Computed values

Mg4ZrS5 [P63/mmc] | r2SCAN | ΔHf: -1.7 eV per atom
Au4 Ba1 Cs2 [No. 71] | r2SCAN | ΔHf: -0.5 eV per atom
WNi3P12 [R-3] | r2SCAN | cell volume per atom: 16 Å3/atom
Al12 Ru4 Zr3 [No. 194] | r2SCAN | rigidity modulus: 97 GPa | E-modulus: 240 GPa
Br13 Cs12 [No. 12] | HSE06 | calculated energy band gap: 3.1 eV
Li4TiO4 [Cmcm], (110) surface | r2SCAN | ionization potential (IP): 5.4 eV
SmSI-type HfNCl | HSE06 | calculated energy band gap: 3.2 eV; vs experiment: band gap = 3.5 eV (β, indirect, approximate)
Ag1 Se2 Tm1 [No. 113] | derived from a search for surface states (r²SCAN) (remark: may differ on a face or cut of like energy; 4f levels left out) | semilocal Eg(surface)/Eg(bulk): 100 %
Ti3Ga2N2 [P63/mmc], (10-10) surface | r2SCAN | E_surf: 1.6 J/m²
Ge1 Ni8 Si12 Zn3 [No. 44] | r2SCAN | rigidity modulus: 62 GPa | E-modulus: 165 GPa
As1 Ba2 Se1 [No. 141] | r2SCAN | cell volume per atom: 38 Å3/atom
Ba4 Ir1 O6 [No. 167] | r²SCAN+rVV10 | bulk modulus K: 93 GPa
Hf1 N4 Si2 [No. 166] | r²SCAN+rVV10 | magnetization M: 0.0 μB/atom
Hf1 O6 Pb2 [No. 136], neutral missing oxygen atom (v_O) | r²SCAN with the RPA's correction | V_O formation energy (RPA-corrected): 3.14 eV
Cu2 O2 Sr2 Te2 Zn1 [No. 139], (103) surface plane | r2SCAN | E_surf: 0.6 J/m²
Ca2 Ge1 O4 [No. 62], (121) surface plane | r2SCAN | E_surf: 1.1 J/m²
ordered K0.5Na0.5Li2Sb [No. 166] | HSE06 | calculated lowest direct bandgap: 1.59 eV | calculated Eg (with SOC): 1.38 eV
As3 Ge2 Sn1 [No. 12] | G0W0 with spin-orbit coupling | calculated energy band gap: 0.8 eV
In1 P1 S2 Se2 [No. 5] | HSE06+D3 | calculated lowest direct bandgap: 3.09 eV | calculated Eg (with SOC): 2.67 eV | volumetric mass density: 4.11 g/cc | signed distance to the hull of all other phases (positive above): 27 meV/atom
Be1 S1 [No. 136] | r2SCAN | ΔHf: -1.2 eV per atom; vs experiment: Be1 S1 (F-43m): formation enthalpy = -1.21 eV/atom (298 K)
BaPbSb2(PO4)4(P2O7) [P3] | HSE06 | calculated lowest direct bandgap: 2.36 eV | calculated Eg (with SOC): 2.19 eV
Cs2 F24 K6 Rb6 Si4 Te3 [No. 166] | r2SCAN | rigidity modulus: 7 GPa | E-modulus: 19 GPa
C2 Cd3 O6 [No. 167] | HSE06 | calculated lowest direct bandgap: 4.04 eV | calculated Eg (with SOC): 4.04 eV
Ag1 O13 Ta3 V2 [No. 167], temperature: 1000, phases: crystal | r²SCAN+rVV10 | mean atomic volume of the crystalline phase from first-principles MD at 1000 K: 12.57 Å3/atom
Al2 Be1 Mg1 N6 Si2 [No. 4] | r2SCAN | volumetric mass density: 3.15 g/cc | atomisation energy per atom: 5.64 eV per atom
Gd4 O9 [No. 8] | r²SCAN+rVV10 | calculated energy band gap: 3.1 eV
Au1 Cs2 H2 [No. 139], (112) surface plane | r²SCAN+rVV10 | E_vac − EF: 2.0 eV
K2 S3 Sb1 Se2 V1 [No. 11] | optB86b-vdW | volumetric mass density: 3.24 g/cc | signed distance to the hull of all other phases (positive above): 60 meV/atom
MgSnF6 [R-3], (01-12) surface, against: Si | HSE06, as a correction to r²SCAN+rVV10 | ionization energy I from DFT-HSE06: 12.57 eV | E_vac − EC (HSE06): 4.75 eV
As3 Cs1 Ir2 Ru1 [No. 5] | r2SCAN | volumetric mass density: 7.59 g/cc | signed distance to the hull of all other phases (positive above): 32 meV/atom | atomisation energy per atom: 4.77 eV per atom | Fermi-level density of states: 0.21 per eV per atom
Al12 Hg4 Mg13 [No. 217], (310) surface plane | r2SCAN | E_surf: 0.7 J/m²
Al17 As1 O28 [No. 146] | r2SCAN | cell volume per atom: 9 Å3/atom